According to ωB97X-D3(BJ), gaseous SbO2Cl (name: chlorodioxoantimony) has a net Hirshfeld charge on the Sb atom of 0.84 e, a Hirshfeld charge on each O atom of -0.38 e and a net Hirshfeld charge on the Cl atom of -0.08 e. According to rev-vdW-DF2, an ordered monolayer of the sulfonic acid C12H26O3S (R-SO3H → RSO3* + H*, R = dodecyl, H* on a surface anion) on clean anatase TiO₂(101) surface (3.45 molecules per nm², 2 per cell) has a number of gauche defects in the chains of 0 per cell, an average number of bonds anchoring the adsorbate to the surface of 1.5 per molecule and an average length of the bonds between the molecule's oxygen and surface titanium of 2.06 Å. At the rev-vdW-DF2//r²SCAN+rVV10 level, a full inhibitor layer of (dimethylamino)trimethylsilane (bound by SiMe3(NMe2) → SiC5H14N* + ½ H2) on bare platinum(111) (1.67 nm² cell, 1.8 molecules per nm²) (remark: r2SCAN+rVV10 missed its lab check on layers' densities and losses) shows an average energy change of the reaction per molecule of -1.02 eV and a reaction energy for reinstating the most weakly bound molecule in the layer of -0.88 eV. According to rev-vdW-DF2, the band of the symmetric N-H stretch of weakly hydrogen-bonded NH2 bonded to Si (4 modes per cell) at the reacting site before the step N-H* + SiMe3(NMe2) → N-SiMe2(NMe2)* + CH4 on β-phase Si₃N₄ (0001) surface with areal densities of 6.0 NH₂/nm² and 6.0 NH/nm² (1.5 nm² cell) (remark: such values missed their lab check in r2SCAN+rVV10) has an intensity-weighted band centre (harmonic) of 3392 cm^-1.